Simulation summary

GGA-PBEsol run on Ir [Fm-3m], adsorbed atomic H on the (111) surface, unreconstructed, with the B step (close-packed, with a triangular microfacet), on the vicinal (332) surface with terraces 12.5 Å wide, one H per 8.1 Å of step, with H in the terrace's middle, in an hcp hollow, bonded to 3 Ir of the terrace (remark: not checked against measurements) finished: relative energy ΔE with respect to the most favorable terrace site = 0.03 eV